| Crystal | Symmetry | Case | Functional | Remark | Result |
|---|---|---|---|---|---|
| the reactant complex of the gas-phase protolysis Ti(NH2)I3 + NH3 → Ti(NH2)2I2 + HI | - | singlet | PW6B95-D3(BJ)//ωB97X-D3(BJ) | not checked against measurements | 298 K enthalpy referenced to the isolated reactants -67.2 kJ mol⁻¹ |
| the reaction CH3CH(CH3)NCHCHNC(CH3)CH3* → CH3CH(CH3)NCHCNC(CH3)CH3* + H* on Ni(111) | - | - | optB88-vdW//rev-vdW-DF2 | the same calculation in rev-vdW-DF2 missed its lab check | forward activation barrier from the adsorbed reactant 0.49 eV |
| CHCHCCHCH adsorbed on Al-terminated NiAl(100) | - | - | rev-vdW-DF2 | - | d(C_ads–Al_surf), shortest 2.04 angstrom; longest carbon-hydrogen bond length in the adsorbate 1.11 angstrom; maximum C–C bond distance in the adsorbate 1.44 angstrom |
| amorphous SiO2 with 4.1 OH per nm² | - | band of the wag of CH2 bonded to two C (mixed with the C-C stretch of CH bonded to two C and Ru; bend of CH bonded to two C and Ru; one mode per cell) at the reacting site before the step O-H* + O-Ru(EtCp)* → (O)2Ru* + EtCpH (earlier: Ru(EtCp)(dmpd) binds at O-H and loses dmpd as Hdmpd; dmpd = 2,4-dimethylpentadienyl), 1.5 nm² cell | rev-vdW-DF2 | not checked against measurements; one small patch, and a learned potential made the glass | infrared intensity per cell for polarization perpendicular to the surface 0.0 km/mol |
| the reaction Al(Me-amd)(CH3)2* → Al(CH3)2* + Me-amd* on Al-terminated Ni2Al3(10-11) | - | Me-amd: N,N'-dimethylacetamidinate | harmonic transition-state theory on optB88-vdW//rev-vdW-DF2 | the same calculation in rev-vdW-DF2 missed its lab check on barriers | lg(k_fwd/s⁻¹) at 200 °C 6.8; lg(k_fwd/s⁻¹) at 300 °C 8.0; lg(k_fwd/s⁻¹) at 400 °C 8.9; log10 of the reverse rate coefficient in s⁻¹ per surface site at 300 °C, for unit coverages of the reacting species 7.2; log10 of the reactive sticking probability at 300 °C 0.0 |
| hydroxylated (-111)-oriented monoclinic HfO2 surface with 2.3 × 10¹⁴ terminal and 2.3 × 10¹⁴ bridging OH per cm² | - | band of the S-C stretch of CH3 bonded to S (mixed with the skeletal bend at S bonded to C and three O; one mode per cell) at the reacting site after the step OH* + MeSO3H → O3SMe* + H2O, 1.3 nm² cell | r2SCAN+rVV10 | such values missed their lab check in r2SCAN+rVV10; the product may have lower forms | band position (harmonic approximation) 780 cm⁻¹; harmonic frequency ω of the deuterated analog (D for H) 737 cm⁻¹ |
| a-In-Ga-O (cation ratio In:Ga = 1:1) | - | In atom (bonded to 6 O; 3.50 Å from the defect) at interstitial H (charge -1; as H on metal; nearest metals Ga at 1.7 Å, In at 1.9 Å, Ga at 2.9 Å, Ga at 3.0 Å and In at 3.5 Å) | LAK on r2SCAN geometries | such values missed their lab check, which had only other elements; a learned potential made the glass; usually not the lowest form at this charge | ¹¹⁵In quadrupole coupling C_Q (eQV_zz/h) -278 MHz |
| HBr adsorbate on the clean (111) surface of silver | - | coverage 0.87 per nm², intact | r2SCAN+rVV10 | - | length of the shortest adsorbate-to-surface Br-Ag bond 3.29 angstrom; largest change in Br–H bond distance upon adsorption 0.038 angstrom |
| single Mn adatom on single-layer WSe2 with its in-plane lattice constant expanded by 1.5% in both directions | - | - | transition-state theory on r2SCAN+rVV10 | this method missed its lab check on barriers | single-path hopping rate in the most favorable direction at 25 °C 7.8e+09 s⁻¹; single-path hopping rate in the most favorable direction at 100 °C 3e+10 s⁻¹; single-path hopping rate in the most favorable direction at 250 °C 1.4e+11 s⁻¹ |
| single gas-phase pair of neutral Lu atoms | - | lowest electronic state found, relative to the separate atoms | scalar-relativistic LDA | not checked against measurements | interaction energy at a separation of 2.6 Å -1.596 eV |
| Ta | Im-3m | randomly placed Ar atoms on Ta sites, 6.0 per 100 lattice sites | PBEsol | many defects may have changed form on relaxing | root-mean-square displacement of atoms from their ideal lattice positions 0.21 angstrom; greatest principal strain in any simulation cell with respect to the perfect crystal of equal volume, uncertain by ≤2 points 0.4 % |
| aluminum arsenide | - | pair made of Be at the Al position and Be at the Al position, in its lowest form at each charge | HSE06 | the pair may not be bound; not checked against measurements | relaxation volume of the defect with charge -2, electron chemical potential at the VBM -21.2 Å³; relaxation volume ΔV_rel of the -2 charge state, Fermi energy at the conduction band edge -14.3 Å³; gradient of formation energy against tensile biaxial strain, (001) plane, charge -2, p-type limit (E_F at VBM) 105 meV/%; ∂E_form/∂ε for [110] uniaxial loading with free lateral relaxation, tensile strain positive, charge -2, Fermi energy at the VBM 51 meV/% |
| diamond (carbon) | - | pair made of the vacancy and a substitutional Be impurity, charge -2, spin 1, about C3v symmetry, nucleus: C with 4 C at 1.51 to 1.55 Å, 1.51 Å from the atom with the most spin, mean of 6 alike | HSE06 | - | isotropic HFCC for ¹³C -6.49 MHz; ¹³C anisotropic hyperfine parameter b (A∥ = a + 2b) 1.03 MHz; net unpaired spin inside the atomic Voronoi polyhedron 0.003 electrons; s-projected spin magnetization within the atom's PAW sphere -0.002 electrons; p-orbital spin population in the atom's PAW sphere -0.005 electrons |
| NH3 adsorbed on Ru(0001) precovered with 11.8 F per nm² | - | 1.02 nm² cell | r2SCAN+rVV10//rev-vdW-DF2 | the same calculation in rev-vdW-DF2 missed its lab check on clean surfaces | adsorption energy (negative values indicate binding) -2.21 eV; adsorption energy relative to that on the clean surface (positive = destabilized) -0.91 eV |
| bare monoclinic WO3(001) | - | ligand transfer O* + CCl4 → O-CCl3* + Cl*, which hands Cl to a top W atom (originally bonded to 5 O), 1.08 nm² cell | rev-vdW-DF2//r2SCAN+rVV10 | not checked against measurements | binding energy of the reactant on the surface before reaction (negative if bound) -0.41 eV; energy change from the separated reactants to the product -0.60 eV; energy change of reaction from isolated reactants to product, best site found -0.77 eV |
| ligand-exchange pathway from BBr3 + TiCl4 to BBr2Cl + TiBrCl3 in the gas phase | - | - | ωB97M-V//ωB97X-D3(BJ) | not checked against measurements | reaction enthalpy ΔH_r (298 K) -10.8 kJ mol⁻¹; Gibbs free energy change for the reaction at 100 °C and 1 bar -17.9 kJ mol⁻¹; Gibbs free energy change for the reaction at 200 °C and 1 bar -19.6 kJ mol⁻¹; Gibbs free energy change for the reaction at 300 °C and 1 bar -21.3 kJ mol⁻¹; Gibbs free energy change for the reaction at 400 °C and 1 bar -23.0 kJ mol⁻¹ |